Relaxed structures from a DFT study of an adlayer of atomic B on Rh(100)

They can include metastable forms and reference structures, such as a clean host or a free molecule. Learned potentials proposed many of the starting structures, and made any amorphous part.

A slab (B24Rh80), relaxed in rev-vdW-DF2 with the first 48 atoms held:
104
Lattice="10.7803 0 0 0 10.7803 0 0 0 22.5" pbc="T T F"
Rh 0 0 6
Rh 2.695 0 6
Rh 5.39 0 6
Rh 8.085 0 6
Rh 0 2.695 6
Rh 2.695 2.695 6
Rh 5.39 2.695 6
Rh 8.085 2.695 6
Rh 0 5.39 6
Rh 2.695 5.39 6
Rh 5.39 5.39 6
Rh 8.085 5.39 6
Rh 0 8.085 6
Rh 2.695 8.085 6
Rh 5.39 8.085 6
Rh 8.085 8.085 6
Rh 1.347 1.347 7.906
Rh 4.043 1.347 7.906
Rh 6.738 1.347 7.906
Rh 9.433 1.347 7.906
Rh 1.347 4.043 7.906
Rh 4.043 4.043 7.906
Rh 6.738 4.043 7.906
Rh 9.433 4.043 7.906
Rh 1.347 6.738 7.906
Rh 4.043 6.738 7.906
Rh 6.738 6.738 7.906
Rh 9.433 6.738 7.906
Rh 1.347 9.433 7.906
Rh 4.043 9.433 7.906
Rh 6.738 9.433 7.906
Rh 9.433 9.433 7.906
Rh 0 0 9.811
Rh 2.695 0 9.811
Rh 5.39 0 9.811
Rh 8.085 0 9.811
Rh 0 2.695 9.811
Rh 2.695 2.695 9.811
Rh 5.39 2.695 9.811
Rh 8.085 2.695 9.811
Rh 0 5.39 9.811
Rh 2.695 5.39 9.811
Rh 5.39 5.39 9.811
Rh 8.085 5.39 9.811
Rh 0 8.085 9.811
Rh 2.695 8.085 9.811
Rh 5.39 8.085 9.811
Rh 8.085 8.085 9.811
Rh 6.798 1.315 11.717
Rh 1.345 9.407 11.72
Rh 9.421 9.422 11.671
Rh 1.245 1.2 11.842
Rh 9.42 1.345 11.761
Rh 6.764 4.038 11.774
Rh 1.332 4.103 11.805
Rh 9.428 4.09 11.767
Rh 4.031 6.727 11.804
Rh 4.019 9.413 11.787
Rh 6.706 9.415 11.78
B 2.68 2.544 11.926
Rh 4.118 4.054 11.878
Rh 6.739 6.708 11.936
Rh 1.325 6.757 11.931
Rh 4.18 1.23 11.953
Rh 9.423 6.763 11.955
B 5.564 2.701 12.803
B 2.736 5.401 12.814
B 5.358 8.108 12.767
B 2.614 8.189 12.819
B 8.053 8.204 12.784
B 7.989 5.281 12.906
B 0.001 5.38 12.869
B 6.159 1.083 13.634
B 9.502 8.942 13.664
B 9.406 4.288 13.84
B 4.142 6.609 13.836
Rh 10.725 10.572 13.826
Rh 10.727 2.731 13.883
B 4.241 4.02 13.946
B 4.254 9.321 13.863
B 9.324 1.258 14.011
Rh 7.875 2.746 14.007
B 6.939 6.603 14.048
B 1.363 6.653 14.045
Rh 2.663 10.62 14.037
Rh 7.869 10.58 14.012
Rh 2.694 2.653 14.148
Rh 5.326 2.567 14.925
Rh 2.754 5.26 14.937
Rh 0.08 8.013 14.909
Rh 5.513 7.99 14.915
Rh 2.772 8.058 14.935
Rh 0.073 5.27 15.001
Rh 5.494 5.295 14.971
Rh 8.177 8.032 14.986
Rh 5.28 10.664 14.991
B 3.651 1.201 15.136
Rh 8.163 5.288 15.118
B 1.268 9.675 15.102
B 1.267 3.581 15.169
B 6.881 3.737 15.513
B 6.909 9.544 15.505
B 4.154 6.636 15.677
B 9.575 6.723 15.811

A slab (B24Rh80), relaxed in rev-vdW-DF2 with the first 48 atoms held:
104
Lattice="10.7803 0 0 0 10.7803 0 0 0 22.5" pbc="T T F"
Rh 0 0 6
Rh 2.695 0 6
Rh 5.39 0 6
Rh 8.085 0 6
Rh 0 2.695 6
Rh 2.695 2.695 6
Rh 5.39 2.695 6
Rh 8.085 2.695 6
Rh 0 5.39 6
Rh 2.695 5.39 6
Rh 5.39 5.39 6
Rh 8.085 5.39 6
Rh 0 8.085 6
Rh 2.695 8.085 6
Rh 5.39 8.085 6
Rh 8.085 8.085 6
Rh 1.347 1.347 7.906
Rh 4.043 1.347 7.906
Rh 6.738 1.347 7.906
Rh 9.433 1.347 7.906
Rh 1.347 4.043 7.906
Rh 4.043 4.043 7.906
Rh 6.738 4.043 7.906
Rh 9.433 4.043 7.906
Rh 1.347 6.738 7.906
Rh 4.043 6.738 7.906
Rh 6.738 6.738 7.906
Rh 9.433 6.738 7.906
Rh 1.347 9.433 7.906
Rh 4.043 9.433 7.906
Rh 6.738 9.433 7.906
Rh 9.433 9.433 7.906
Rh 0 0 9.811
Rh 2.695 0 9.811
Rh 5.39 0 9.811
Rh 8.085 0 9.811
Rh 0 2.695 9.811
Rh 2.695 2.695 9.811
Rh 5.39 2.695 9.811
Rh 8.085 2.695 9.811
Rh 0 5.39 9.811
Rh 2.695 5.39 9.811
Rh 5.39 5.39 9.811
Rh 8.085 5.39 9.811
Rh 0 8.085 9.811
Rh 2.695 8.085 9.811
Rh 5.39 8.085 9.811
Rh 8.085 8.085 9.811
Rh 3.987 1.3 11.812
Rh 6.798 1.301 11.814
Rh 1.349 1.355 11.752
Rh 9.436 1.356 11.751
Rh 4.024 4.018 11.837
Rh 6.755 4.019 11.836
Rh 1.323 6.755 11.84
Rh 9.457 6.755 11.84
Rh 1.302 9.487 11.803
Rh 4.042 9.484 11.829
Rh 6.735 9.485 11.829
Rh 9.474 9.488 11.801
Rh 1.339 3.991 11.859
Rh 9.44 3.992 11.858
Rh 4.047 6.743 11.867
Rh 6.733 6.743 11.866
B 5.391 2.626 12.618
B 0 5.305 12.731
B 2.659 5.427 12.726
B 8.119 5.427 12.726
B 2.625 8.124 12.672
B 8.153 8.124 12.672
B 5.389 8.237 12.729
B 5.39 5.26 12.783
B 0.002 1.524 13.406
B 5.391 1.089 13.506
B 2.693 9.67 13.521
B 8.085 9.669 13.521
B 2.651 3.91 13.628
B 8.129 3.91 13.627
B -0.001 6.91 13.646
B 5.389 6.727 13.799
Rh 1.328 0.116 14.358
Rh 9.453 0.116 14.353
Rh 4.047 2.656 14.429
Rh 6.735 2.656 14.431
Rh 4.033 8.116 14.534
Rh 6.745 8.115 14.535
Rh 1.36 8.182 14.518
Rh 9.419 8.182 14.517
Rh 4.032 0 14.598
Rh 6.749 0 14.601
Rh 1.331 2.735 14.569
Rh 9.451 2.735 14.566
Rh 1.34 5.446 14.557
Rh 4.021 5.363 14.621
Rh 6.758 5.363 14.62
Rh 9.439 5.446 14.556
B 10.779 9.619 15.202
B 2.664 1.356 15.301
B 8.12 1.355 15.3
B 5.39 3.907 15.325
B -0.001 4.036 15.398
B 2.657 6.82 15.384
B 8.122 6.819 15.383
B 5.389 9.476 15.413

A slab (B27Rh80), relaxed in rev-vdW-DF2 with the first 48 atoms held:
107
Lattice="10.7803 0 0 0 10.7803 0 0 0 22.5" pbc="T T F"
Rh 0 0 6
Rh 2.695 0 6
Rh 5.39 0 6
Rh 8.085 0 6
Rh 0 2.695 6
Rh 2.695 2.695 6
Rh 5.39 2.695 6
Rh 8.085 2.695 6
Rh 0 5.39 6
Rh 2.695 5.39 6
Rh 5.39 5.39 6
Rh 8.085 5.39 6
Rh 0 8.085 6
Rh 2.695 8.085 6
Rh 5.39 8.085 6
Rh 8.085 8.085 6
Rh 1.347 1.347 7.906
Rh 4.043 1.347 7.906
Rh 6.738 1.347 7.906
Rh 9.433 1.347 7.906
Rh 1.347 4.043 7.906
Rh 4.043 4.043 7.906
Rh 6.738 4.043 7.906
Rh 9.433 4.043 7.906
Rh 1.347 6.738 7.906
Rh 4.043 6.738 7.906
Rh 6.738 6.738 7.906
Rh 9.433 6.738 7.906
Rh 1.347 9.433 7.906
Rh 4.043 9.433 7.906
Rh 6.738 9.433 7.906
Rh 9.433 9.433 7.906
Rh 0 0 9.811
Rh 2.695 0 9.811
Rh 5.39 0 9.811
Rh 8.085 0 9.811
Rh 0 2.695 9.811
Rh 2.695 2.695 9.811
Rh 5.39 2.695 9.811
Rh 8.085 2.695 9.811
Rh 0 5.39 9.811
Rh 2.695 5.39 9.811
Rh 5.39 5.39 9.811
Rh 8.085 5.39 9.811
Rh 0 8.085 9.811
Rh 2.695 8.085 9.811
Rh 5.39 8.085 9.811
Rh 8.085 8.085 9.811
Rh 6.715 4.021 11.608
Rh 6.731 6.735 11.648
Rh 1.369 1.348 11.74
Rh 4.048 1.338 11.722
Rh 9.476 1.345 11.743
Rh 1.422 3.997 11.722
Rh 4.041 4.024 11.722
Rh 4.033 6.704 11.734
Rh 6.807 1.312 11.819
Rh 9.289 3.925 11.822
Rh 1.401 6.793 11.801
Rh 4.032 9.409 11.829
Rh 1.355 9.473 11.766
Rh 9.444 9.489 11.805
Rh 9.361 6.844 11.882
B 10.705 5.326 12.003
Rh 6.768 9.404 12.104
B 5.316 0.097 12.744
B 5.339 7.958 12.741
B 0.037 8.164 12.74
B 8.274 0.08 12.912
B 6.994 3.761 13.564
B 6.793 6.906 13.644
Rh 0.003 2.765 13.695
Rh 2.766 2.76 13.765
Rh 5.402 5.267 13.779
B 1.424 7.178 13.807
B 4.01 8.901 13.831
B 9.232 9.331 13.848
B 6.939 1.029 13.88
Rh 5.416 2.5 13.883
Rh 8.176 5.37 13.873
Rh 2.708 5.461 13.947
Rh 2.796 10.668 13.982
Rh 10.714 0.099 14.084
Rh 0.05 5.514 14.161
B 1.374 4.005 14.761
Rh 8.088 7.964 14.797
Rh 10.705 8.164 14.843
Rh 5.388 7.783 14.896
B 1.353 9.634 14.93
Rh 5.364 10.568 14.888
B 1.488 1.313 14.961
Rh 7.967 2.688 15.023
B 4.146 4.267 15.134
Rh 2.716 8.017 15.08
Rh 8.159 10.744 15.137
B 9.754 1.623 15.208
B 4.079 6.159 15.198
B 3.312 1.385 15.343
B 9.322 6.373 15.44
B 6.74 9.187 15.639
B 6.478 1.54 15.704
B 9.408 4.76 15.73
B 0.528 2.655 15.792
B 2.13 2.658 15.923
B 4.905 1.698 15.959
B 9.763 3.176 15.973
B 3.759 2.921 16.084

A slab (B27Rh80), relaxed in rev-vdW-DF2 with the first 48 atoms held:
107
Lattice="10.7803 0 0 0 10.7803 0 0 0 22.5" pbc="T T F"
Rh 0 0 6
Rh 2.695 0 6
Rh 5.39 0 6
Rh 8.085 0 6
Rh 0 2.695 6
Rh 2.695 2.695 6
Rh 5.39 2.695 6
Rh 8.085 2.695 6
Rh 0 5.39 6
Rh 2.695 5.39 6
Rh 5.39 5.39 6
Rh 8.085 5.39 6
Rh 0 8.085 6
Rh 2.695 8.085 6
Rh 5.39 8.085 6
Rh 8.085 8.085 6
Rh 1.347 1.347 7.906
Rh 4.043 1.347 7.906
Rh 6.738 1.347 7.906
Rh 9.433 1.347 7.906
Rh 1.347 4.043 7.906
Rh 4.043 4.043 7.906
Rh 6.738 4.043 7.906
Rh 9.433 4.043 7.906
Rh 1.347 6.738 7.906
Rh 4.043 6.738 7.906
Rh 6.738 6.738 7.906
Rh 9.433 6.738 7.906
Rh 1.347 9.433 7.906
Rh 4.043 9.433 7.906
Rh 6.738 9.433 7.906
Rh 9.433 9.433 7.906
Rh 0 0 9.811
Rh 2.695 0 9.811
Rh 5.39 0 9.811
Rh 8.085 0 9.811
Rh 0 2.695 9.811
Rh 2.695 2.695 9.811
Rh 5.39 2.695 9.811
Rh 8.085 2.695 9.811
Rh 0 5.39 9.811
Rh 2.695 5.39 9.811
Rh 5.39 5.39 9.811
Rh 8.085 5.39 9.811
Rh 0 8.085 9.811
Rh 2.695 8.085 9.811
Rh 5.39 8.085 9.811
Rh 8.085 8.085 9.811
Rh 4.036 1.329 11.73
Rh 9.459 1.349 11.731
Rh 1.385 3.956 11.746
Rh 4.047 4.042 11.717
Rh 6.719 4.052 11.71
Rh 4.075 6.743 11.731
Rh 6.738 6.758 11.73
Rh 6.753 1.302 11.779
Rh 1.327 1.373 11.76
Rh 9.363 3.947 11.81
Rh 1.495 6.722 11.828
Rh 9.322 6.748 11.793
Rh 9.327 9.489 11.796
B 0.054 8.112 11.866
Rh 4.076 9.42 11.882
Rh 6.733 9.427 11.882
Rh 1.465 9.543 11.894
B 10.763 5.35 12.062
B 5.311 0.098 12.844
B 5.386 7.991 12.822
B 8.24 0.124 12.939
Rh 2.679 2.721 13.691
Rh 2.706 5.354 13.731
B 7.001 7.41 13.683
Rh 10.663 0.077 13.839
B 6.81 0.945 13.847
Rh 5.386 2.595 13.829
Rh 8.152 2.589 13.816
Rh 8.095 5.601 13.846
B 6.806 4.081 13.87
Rh 5.368 5.54 13.851
B 8.935 9.389 13.887
Rh 10.682 8.146 13.967
B 4.385 9.454 13.951
Rh 2.84 0.118 14.12
Rh 0.026 2.725 14.054
Rh 2.846 8.01 14.126
B 1.39 9.5 14.108
Rh 0.019 5.397 14.208
B 4.148 4.043 14.812
B 1.452 4.023 14.896
Rh 5.474 8.041 14.974
Rh 5.414 0.09 15.053
Rh 8.249 0.162 15.13
B 4.078 1.823 15.211
B 4.087 6.415 15.193
Rh 8.233 7.999 15.222
B 8.999 4.102 15.294
B 1.058 1.098 15.423
B 1.039 6.997 15.536
B 10.236 1.246 15.628
B 9.244 2.53 15.644
B 9.148 5.699 15.664
B 10.21 6.931 15.73
B 6.927 9.462 15.672
B 2.565 1.564 15.775
B 2.86 3.237 15.823
B 2.844 4.866 15.832
B 2.566 6.535 15.804

A slab (B27Rh80), relaxed in rev-vdW-DF2 with the first 48 atoms held:
107
Lattice="10.7803 0 0 0 10.7803 0 0 0 22.5" pbc="T T F"
Rh 0 0 6
Rh 2.695 0 6
Rh 5.39 0 6
Rh 8.085 0 6
Rh 0 2.695 6
Rh 2.695 2.695 6
Rh 5.39 2.695 6
Rh 8.085 2.695 6
Rh 0 5.39 6
Rh 2.695 5.39 6
Rh 5.39 5.39 6
Rh 8.085 5.39 6
Rh 0 8.085 6
Rh 2.695 8.085 6
Rh 5.39 8.085 6
Rh 8.085 8.085 6
Rh 1.347 1.347 7.906
Rh 4.043 1.347 7.906
Rh 6.738 1.347 7.906
Rh 9.433 1.347 7.906
Rh 1.347 4.043 7.906
Rh 4.043 4.043 7.906
Rh 6.738 4.043 7.906
Rh 9.433 4.043 7.906
Rh 1.347 6.738 7.906
Rh 4.043 6.738 7.906
Rh 6.738 6.738 7.906
Rh 9.433 6.738 7.906
Rh 1.347 9.433 7.906
Rh 4.043 9.433 7.906
Rh 6.738 9.433 7.906
Rh 9.433 9.433 7.906
Rh 0 0 9.811
Rh 2.695 0 9.811
Rh 5.39 0 9.811
Rh 8.085 0 9.811
Rh 0 2.695 9.811
Rh 2.695 2.695 9.811
Rh 5.39 2.695 9.811
Rh 8.085 2.695 9.811
Rh 0 5.39 9.811
Rh 2.695 5.39 9.811
Rh 5.39 5.39 9.811
Rh 8.085 5.39 9.811
Rh 0 8.085 9.811
Rh 2.695 8.085 9.811
Rh 5.39 8.085 9.811
Rh 8.085 8.085 9.811
Rh 6.728 6.738 11.643
Rh 4.029 1.326 11.687
Rh 1.366 1.351 11.726
Rh 9.459 1.355 11.738
Rh 1.436 4.02 11.71
Rh 4.044 4.029 11.726
Rh 6.708 4.016 11.718
Rh 6.786 1.282 11.754
Rh 9.303 3.949 11.792
Rh 4.031 6.692 11.755
Rh 1.406 6.805 11.795
Rh 4.035 9.406 11.844
Rh 1.361 9.48 11.774
Rh 9.446 9.487 11.788
Rh 9.35 6.854 11.876
B 10.711 5.35 11.971
Rh 6.77 9.404 12.116
B 0.034 8.165 12.737
B 5.231 0.073 12.814
B 5.326 7.953 12.755
B 8.297 0.079 12.911
Rh 0.057 2.784 13.647
B 6.728 6.871 13.647
Rh 5.356 2.417 13.744
Rh 2.737 2.784 13.726
B 6.733 0.637 13.752
B 1.464 7.221 13.79
B 9.229 9.283 13.817
B 6.747 3.878 13.891
Rh 5.32 5.297 13.865
Rh 8.134 5.331 13.874
B 4.108 9.062 13.889
Rh 2.702 5.519 14.043
Rh 2.803 10.77 14.012
Rh 10.706 0.077 14.064
Rh 0.05 5.545 14.108
Rh 8.175 2.394 14.159
B 1.373 4.052 14.784
Rh 8.074 7.931 14.768
Rh 10.715 8.174 14.834
B 1.447 1.376 14.889
Rh 5.381 7.817 14.916
B 1.356 9.694 14.946
Rh 2.735 8.117 15.053
Rh 5.307 10.585 15.097
Rh 8.141 10.671 15.12
B 9.835 1.556 15.232
B 3.533 1.489 15.302
B 6.606 1.66 15.387
B 4.032 6.288 15.428
B 9.338 6.404 15.391
B 9.646 3.179 15.633
B 4.084 4.636 15.586
B 9.421 4.793 15.629
B 0.516 2.649 15.739
B 6.756 9.156 15.705
B 2.155 2.712 15.846
B 5.098 1.92 15.909
B 3.82 3.044 16.039

A slab (B27Rh80), relaxed in rev-vdW-DF2 with the first 48 atoms held:
107
Lattice="10.7803 0 0 0 10.7803 0 0 0 22.5" pbc="T T F"
Rh 0 0 6
Rh 2.695 0 6
Rh 5.39 0 6
Rh 8.085 0 6
Rh 0 2.695 6
Rh 2.695 2.695 6
Rh 5.39 2.695 6
Rh 8.085 2.695 6
Rh 0 5.39 6
Rh 2.695 5.39 6
Rh 5.39 5.39 6
Rh 8.085 5.39 6
Rh 0 8.085 6
Rh 2.695 8.085 6
Rh 5.39 8.085 6
Rh 8.085 8.085 6
Rh 1.347 1.347 7.906
Rh 4.043 1.347 7.906
Rh 6.738 1.347 7.906
Rh 9.433 1.347 7.906
Rh 1.347 4.043 7.906
Rh 4.043 4.043 7.906
Rh 6.738 4.043 7.906
Rh 9.433 4.043 7.906
Rh 1.347 6.738 7.906
Rh 4.043 6.738 7.906
Rh 6.738 6.738 7.906
Rh 9.433 6.738 7.906
Rh 1.347 9.433 7.906
Rh 4.043 9.433 7.906
Rh 6.738 9.433 7.906
Rh 9.433 9.433 7.906
Rh 0 0 9.811
Rh 2.695 0 9.811
Rh 5.39 0 9.811
Rh 8.085 0 9.811
Rh 0 2.695 9.811
Rh 2.695 2.695 9.811
Rh 5.39 2.695 9.811
Rh 8.085 2.695 9.811
Rh 0 5.39 9.811
Rh 2.695 5.39 9.811
Rh 5.39 5.39 9.811
Rh 8.085 5.39 9.811
Rh 0 8.085 9.811
Rh 2.695 8.085 9.811
Rh 5.39 8.085 9.811
Rh 8.085 8.085 9.811
Rh 1.37 1.34 11.719
Rh 4.027 1.347 11.699
Rh 6.789 1.3 11.741
Rh 9.468 1.328 11.734
Rh 1.441 4.001 11.732
Rh 4.04 4.047 11.725
Rh 6.714 4.027 11.71
Rh 6.731 6.737 11.653
Rh 9.294 3.917 11.816
Rh 1.367 6.807 11.831
Rh 4.011 6.752 11.798
Rh 9.357 6.821 11.846
Rh 4.058 9.44 11.842
Rh 1.359 9.466 11.811
Rh 9.44 9.459 11.796
B 10.695 5.297 11.994
Rh 6.769 9.423 12.121
B 5.382 7.982 12.74
B 5.249 0.1 12.776
B 10.733 8.162 12.807
B 8.326 0.052 12.92
B 2.745 8.177 12.87
B 6.836 7.043 13.639
B 6.794 0.697 13.722
Rh 0.085 2.719 13.665
Rh 5.391 2.477 13.768
Rh 2.77 2.733 13.823
Rh 5.372 5.353 13.818
B 9.174 9.156 13.84
B 6.834 3.929 13.879
Rh 8.148 5.425 13.888
B 1.349 7.077 13.899
Rh 2.701 5.423 14.02
Rh 2.776 10.709 13.992
Rh 8.198 2.393 14.135
Rh 10.667 10.773 14.058
Rh 0.041 5.455 14.156
B 1.418 1.308 14.84
Rh 5.363 7.894 14.839
B 1.338 3.98 14.864
Rh 2.735 8.102 14.921
Rh 10.69 8.121 14.915
Rh 5.322 10.637 14.936
Rh 8.058 7.919 14.999
B 1.361 9.666 14.953
B 4.148 4.233 15.11
Rh 8.13 10.666 15.123
B 3.718 1.319 15.166
B 9.818 1.491 15.229
B 4.091 6.274 15.179
B 6.65 1.653 15.402
B 9.335 6.334 15.472
B 9.64 3.114 15.648
B 9.413 4.726 15.678
B 6.664 9.199 15.734
B 0.503 2.561 15.769
B 5.156 1.952 15.938
B 2.11 2.655 15.943
B 3.75 2.878 16.078
